Calculated properties

CCSD(T)//PBE0-D3(BJ) predicts that the gas-phase reaction ReF6 + H2O → ReF5(OH) + HF (remark: not checked against measurements; spin-orbit coupling is treated only roughly) has a reaction enthalpy change, ΔH$_{rxn}$ (298 K) of -9.2 kJ mol⁻¹.
transition-state theory on optB88-vdW//r²SCAN+rVV10 predicts that the reaction [C2H5O]* + MoOCl4 → Cl* + [C2H5O]MoOCl3 at a full inhibitor layer of ethanol (bound by EtOH → C2H5O* + ½ H2; 6.7 per nm²) on bare tungsten(110) (1.48 nm² cell, gas at 10 Pa) (remark: not checked against measurements; each molecule is taken to wait as the bound ion; other bonds change too; with estimated vibrations) has an E$_{a}$ for desorption of the gaseous product (Arrhenius, 400 °C) of 1.38 eV and a log10 k in s⁻¹ for the product desorption step at 400 °C of 9.0.
rev-vdW-DF2 gives the band of the antisymmetric deformation of CH3 bonded to N (12 modes per cell) at the reacting site after the step N-H* + Hf(NMe2)4 → N-Hf(NMe2)3* + HNMe2 on β-Si$_{3}$N$_{4}$(0001) functionalized with NH$_{2}$ at 6.0/nm² and NH at 6.0/nm² (1.5 nm² cell) (remark: such values missed their lab check in r2SCAN+rVV10; the product may have lower forms) an intensity-weighted harmonic frequency ΣI_iω_i/ΣI_i of 1433 1/cm.
transition-state theory on rev-vdW-DF2//r²SCAN+rVV10 gives the reaction RuO4 → RuO3* + O* at a full inhibitor layer of iodoethane (bound by EtI → C2H4* + I* + ½ H2; 2.5 per nm²) on bare ruthenium(0001) (1.57 nm² cell, gas at 10 Pa) (remark: not checked against measurements; from a constrained structure, not a true saddle; the inhibitors move aside, over an unknown barrier; with estimated vibrations) a log10(k$_{rev}$/s⁻¹) at 250 °C of 9.5 and a log10 of the reactive sticking coefficient at 250 °C of 0.0.
transition-state theory on RPBE//r²SCAN+rVV10 gives the reaction SiCl2(g) + H* → SiHCl2* (insertion in a surface bond) at a surface Si atom on H-covered Si(001)-2×1, with one Ge atom just under the site (2.36 nm² cell) (remark: not checked against measurements) a log10 of the reaction rate per free site in s⁻¹ from the gas at 1 Torr and 400 °C of -4.6, a log10 of the reaction rate per free site in s⁻¹ from the gas at 1 Torr and 600 °C of -3.2, a log10 of the reaction rate per free site in s⁻¹ from the gas at 1 Torr and 800 °C of -2.2 and a log10 of the reaction rate per free site in s⁻¹ from the gas at 1 Torr and 1000 °C of -1.6.
r²SCAN on r²SCAN+rVV10 geometries predicts that the reaction Al-O + HF → Al-F + H-O of one molecule with one Al-O bond in amorphous Al2O3 (at one 1.88 Å bond picked for a low transition state, with the attacked Al bonded to 5 O, and the leaving O to 3 Al at angles of 94° and 131° to the bond) (remark: barely checked against measurements; a learned potential made the glass; other bonds change too; probably about 0.2 eV too low, to judge by coupled cluster on molecules; the search is unsure in glasses with a metal; includes the molecule's move from another atom, where it may react more easily; next to no barrier is left with zero-point energy) has a transition-state energy above the molecule's lowest state beside the bond of 0.04 eV.
DFT (r2SCAN) predicts that an O atom (bonded to 3 In and 1 Zn; 3.50 Å from the defect) at an O vacancy holding two H (charge +2; as one H on metal and a hydroxyl; the missing O was bonded to 2 In and 1 Ga; nearest metals Ga at 1.9 Å, In at 2.0 Å, In at 2.3 Å, Ga at 3.3 Å and Zn at 3.6 Å) in amorphous phase of InGaZnO$_{4}$ (3 K/ps quench) (remark: not checked against measurements; a learned potential made the glass; without the cell's charged background, about 0.2 eV higher per unit of positive charge; with the core hole its sign may differ) has an initial-state O 1s core-level binding energy shift relative to the O average in the defect-free film of 0.30 eV and a defect-induced initial-state shift in the O 1s binding energy of the same atom of 0.14 eV.
optB88-vdW//rev-vdW-DF2 predicts that PO* → O* + P* on Al-terminated θ-CuAl$_{2}$(001) (remark: the same calculation in rev-vdW-DF2 missed its lab check; the surface itself rearranges) has a barrier height from the adsorbed reactant to the transition state of 0.39 eV.
r²SCAN-D4/SMD//B3LYP-D4 gives the aqueous-phase reaction of F⁻ with SiH(GeH$_{3}$)$_{2}$-H (SiGe cluster model) that breaks the Si-H bond (3 further explicit waters, etchant at 1 mol/L, associative path) (remark: this method missed its lab check) a free energy of the pre-reaction complex with respect to the isolated reactants at 25 °C of 33.7 kJ mol⁻¹, a Gibbs free energy change at 25 °C from the separated reactants to transition state 1 (Si-F bond-forming step) of 52.7 kJ mol⁻¹, a Gibbs free energy of the intermediate (adduct) relative to the separated reactants at 25 °C of 45.7 kJ mol⁻¹, a Gibbs free energy of TS2 (Si–H bond cleavage with H transfer) relative to the separated reactants at 25 °C of 104.2 kJ mol⁻¹ and a ΔG$_{PC}$ relative to isolated reactants (T = 25 °C) of -21.2 kJ mol⁻¹.
DFT (PBEsol) predicts that the Ni_Si substitutional defect at the (101) twin boundary in MnP-type NiSi (one antisite atom per 1.01 nm²) (remark: not checked against measurements; the antisite atom relaxes over 1 Å off that site) has a solute binding energy at the most stable site relative to a substitutional site in bulk NiSi, negative if bound of -0.11 eV.
DD-r²SCAN predicts that a vacancy on the N sublattice in GaN (net spin 0 μB at charge +1 and 1 μB at charge 0) (remark: from an extrapolated curve; such barriers missed their lab check, and real ones can be far lower) has a classical barrier to electron trapping by the defect in charge state +1, from configuration-coordinate curves of 0.04 eV, a Marcus barrier for conduction-band electron capture by the +1 charge state of 0.05 eV and a hole capture barrier from Marcus theory (initial charge state 0) of 2.06 eV.
ωB97M-V//ωB97X-D3(BJ) predicts that the gas-phase dissociative ionization e⁻ + GaMe2Cl → GaMe2⁺ + Cl + 2 e⁻ (remark: not checked against measurements) has a minimum energy thermochemically required for the reaction at 0 K of 10.60 eV.
RPBE//r²SCAN+rVV10 predicts that the reaction HF(g) → HF(surface, split or whole) on clean (100) surface of MgO following HF adsorption to a coverage of 11.4 molecules/nm² (1.41 nm² cell) (remark: not checked against measurements; a rebuilt layer, which a real surface needn't reach) has an average reaction energy from zero to this coverage of -1.34 eV and a mean ΔE$_{rxn}$ from 8.5 nm⁻² up to this coverage of -1.22 eV.
r²SCAN+rVV10 predicts that monoclinic P21/c Hf$_{0.5}$Zr$_{0.5}$O$_{2}$ with 18.8% cation-site Sc doping and 4.69% of O sites vacant for charge compensation (stress-free, one quasi-random Hf13Zr13Sc6O61 cell) has a volumetric mass density of 7.158 g/cm3 and an effective polar vibrational mode frequency of 348 1/cm.
DFT (r2SCAN) predicts that Zn on Ge's site in rutile GeO2 (P42/mnm) (in its lowest form at each charge) (remark: the supercell may bias an open shell's anisotropy; not checked against measurements) has a min eig(P$_{ij}$), elastic dipole tensor, q = -1, E$_{F}$ − E$_{VBM}$ = 0 (positive for expansion) of 4.6 eV, a middle of the three eigenvalues of the elastic dipole P, charge state q = -1, Fermi level pinned at the VBM, P > 0 for expansion of 6.7 eV and a largest principal elastic dipole component, q = -1, Fermi level referenced to and set at the VBM (positive sign for lattice dilation) of 12.6 eV.
B3LYP-D4/C-PCM predicts that aqueous-phase scission of the indium–antimony bond in InCl$_{2}$(H$_{2}$O)-SbH$_{2}$ (a molecular model for InSb) by HF (3 further explicit waters, etchant at 1 mol/L, a path on which the metal first binds the new group) (remark: this method missed its lab check; the metal has fewer neighbors than in many solids, so may react far more easily than its film; the metal may hold too few waters; ωB97M-V's barriers on metals are below measured ones) has a Gibbs free energy rise ΔG (25 °C, between the two barrier-defining points of ωB97M-V) of 96.4 kJ mol⁻¹.
r²SCAN+rVV10 gives substitutional defect Cr_Hf in an unsupported 1T-HfS$_{2}$ sheet one monolayer thick (remark: depends on the cell's size; the carrier is lower when delocalised; such values missed their lab check) a (2+/1+) thermodynamic transition level above the valence band edge of -0.47 eV, a (2+/1+) thermodynamic transition level below the conduction band edge of 2.09 eV and an absolute (+2/+1) transition level (vacuum level = 0) of -7.18 eV.
PW6B95-D3(BJ)//ωB97X-D3(BJ) predicts that the gas-phase reaction CH3CH2OH + SiF(OSiH3)3 → HF + Si(OSiH3)3(OCH2CH3) (second reactant: a molecular model of a fluoride; surface modeled: silica) (remark: not checked against measurements) has an enthalpic barrier at 298 K from infinitely separated reactants along the singlet reaction path of 73.3 kJ mol⁻¹.
DFT (r2SCAN) predicts that an O atom (neighbours Ga at 1.82 Å (which has 3 O), Zn at 1.88 Å (4 O), Zn at 2.06 Å (4 O); 3.15 Å from the defect) at an O vacancy (charge +1; the missing O was bonded to 1 In, 2 Ga and 1 Zn; nearest metals Ga at 1.9 Å, Zn at 2.0 Å, In at 2.3 Å, Ga at 2.5 Å and Ga at 3.1 Å) in In-Ga-Zn oxide (amorphous, 1:2:1 metal atomic ratio) (remark: a learned potential made the glass; this form is never the stable one in HSE06) has an atomic s spin population ρ$_{s}$ in the PAW sphere of 0.003 electrons and a spin-up minus spin-down p occupancy of the atom's PAW sphere of 0.061 electrons.
DFT (PBEsol) gives Mn at the Cu(111)/3C-SiC(111) coincidence interface with Si-terminated SiC (one solute atom per 0.72 nm², matched at 13:9 surface cells, rotated by 13.9°, SiC strained by -1.4% and -1.4%) (remark: the same calculation in r2SCAN missed its lab check; an idealized interface, with no sites tried inside the SiC; the conductor would break within itself first) a ΔW$_{sep}$ per solute atom (Rice-Wang), solute on the Cu fracture surface, negative for embrittlement of 0.42 eV.
r²SCAN+rVV10 + SOC predicts that substrate-free 1L 2H-MoTe$_{2}$ with one P adatom (remark: such values missed their lab check) has a (0/1-) thermodynamic transition level above the valence band edge of 0.96 eV, a (0/1-) thermodynamic transition level below the conduction band edge of 0.08 eV and an absolute (0/-1) transition level (vacuum level = 0) of -3.99 eV.
scalar-relativistic r²SCAN gives the argon–niobium neutral-atom pair in isolation (lowest electronic state found, classical scattering by the repulsive part of the potential, Nb striking Ar at rest, by laboratory energy) (remark: not checked against measurements) a nuclear stopping power per unit atomic number density at 333 eV of 585 eV Å², a nuclear stopping power per unit atomic number density at 998 eV of 1040 eV Å², a nuclear stopping power per unit atomic number density at 3326 eV of 1750 eV Å² and a nuclear stopping power per unit atomic number density at 9977 eV of 2510 eV Å².
HSE06 ΔSCF predicts that a Si atom (bonded to 3 Si at 2.35 to 2.42 Å; 0.0 Å from the defect's centre; 0.4 Å into the Si from the Si/SiO2 interface at the channel's lower face) at a Si dangling bond (backed by three Si) (charge -1; 0.4 Å into the Si from the Si/SiO2 interface at the channel's lower face) in a stack of HfO$_{2}$/SiO$_{2}$ doped with La on (001)-oriented Si (remark: atoms' shifts narrowly missed their lab check; one small model of the interface; the frozen core made Si's shifts 12% too large in test molecules) has a Si 2p core-level shift (CLS) referenced to the same atom in the defect-free cell of -1.49 eV.
PW6B95-D3(BJ)//ωB97X-D3(BJ) predicts that the gas-phase reaction WF6 + Si(OOH)(OSiH3)3 → W(OOSi(OSiH3)3)F5 + HF (second reactant: a molecular model of a hydroperoxide; surface modeled: silica) (remark: not checked against measurements) has an enthalpic barrier at 298 K from infinitely separated reactants along the singlet reaction path of 70.1 kJ mol⁻¹.
rev-vdW-DF2 predicts that substitutional F at a top-layer Al site of the Al-terminated γ-TiAl(110) surface (indices of the four-atom cell, F relaxes off the site) (remark: this method missed its lab check on pure metals) has a substitutional formation energy E$_{f}$ (μ_F from gaseous HF minus 1/2 H$_{2}$, μ_Al from bulk solid Al) of -0.46 eV and an energy change on moving the impurity to this site from an equivalent site 5.5 Å below the surface of -2.03 eV.
LAK with a full core hole on r²SCAN geometries gives an O atom (neighbours Ga at 1.89 Å (which has 5 O), In at 2.11 Å (6 O), In at 2.15 Å (6 O)) in indium gallium oxide (amorphous, 3 In per 1 Ga) (defect-free, quenched sample 1, 1 eV broadening, energy scale calibrated to ZnO's measured peak) (remark: not checked against measurements; a learned potential made the glass) a maximum cross-section σ$_{max}$ of the 1st of 2 O K-edge absorption peaks of 0.96 Mb and a cross section at the 2nd of 2 maxima in the O K-edge NEXAFS of 0.71 Mb.
transition-state theory on r²SCAN+rVV10 gives the reaction O-H* + Hf(NMe2)4 → O-Hf(NMe2)3* + HNMe2 (Hf(NMe2)4 = tetrakis(dimethylamido)hafnium) at a full inhibitor layer of 3-hexyne (bound by hexyne + H* → C6H11*; 2.8 per nm²) on Cu$_{2}$O(100) with 5.6 bridging OH per 100 Å² (model for the native oxide on copper) (1.43 nm² cell, gas at 10 Pa) (remark: not checked against measurements; with estimated vibrations) a base-10 logarithm of the per-site net rate in s⁻¹ at 150 °C, assuming no competing reactions of -19.8, a base-10 logarithm of the per-site net rate in s⁻¹ at 250 °C, assuming no competing reactions of -17.0 and a base-10 logarithm of the per-site net rate in s⁻¹ at 350 °C, assuming no competing reactions of -15.1.
optB88-vdW on rev-vdW-DF2 geometries predicts that an ordered monolayer of the carboxylic acid C11H5F17O2 (R-COOH → RCOO* + ½ H2, R = 1H,1H,2H,2H-perfluorodecyl) on (110) face of bare molybdenum (3.58 molecules per nm², 1 per cell) (remark: not checked against measurements; a carboxylate has bent over, and binds through its carbon too) has an average reaction energy per adsorbate (uncoated surface and gas as reference, negative = favourable) of -3.41 eV.
r²SCAN+rVV10 predicts that H$_{2}$O on low-cristobalite SiO$_{2}$(101) with OSiMe3 and OH densities of 2.4 and 2.4 per nm², respectively (coverage 0.61 per nm², intact) (remark: not checked against measurements; one of several forms of this termination) has an adsorption energy, negative when adsorption is favourable of -0.82 eV.
rev-vdW-DF2 gives F in place of one Ta atom 0.8 Å below the Si-terminated TaSi2(10-12) surface (F relaxes off the site) (remark: metastable, as the impurity lies lower away from the site) a Δz of F from the topmost clean-surface atoms (positive outward) of -0.30 angstrom, an off-centre displacement of the fluorine atom of 1.66 angstrom, a d$_{min}$(F–Si) of 1.68 angstrom, a Bader effective charge of F of -0.88 e and a largest host-lattice atomic displacement u$_{max}$ of 1.02 angstrom.
DFT (r2SCAN) predicts that H in an interstitial position in Cu (Fm$\bar{3}$m, No. 225) (most stable site, H next to 6 Cu) has a net Bader charge of hydrogen of -0.28 e and a hydrogen atomic volume V from Bader partitioning of 3.1 Å^3.
HISS gives an O vacancy with added N near the interface of amorphous HfO2 on amorphous InGa3Zn2O8 (0.7 Å into the amorphous InGa3Zn2O8 from interface 1) (remark: one site in one model; a metastable level in HSE06; the glass itself may hold the carrier; the same calculation in HSE06 missed its lab check) an E(0/-1) − E$_{V}$, with E$_{V}$ of amorphous InGa$_{3}$Zn$_{2}$O$_{8}$ of 3.10 eV.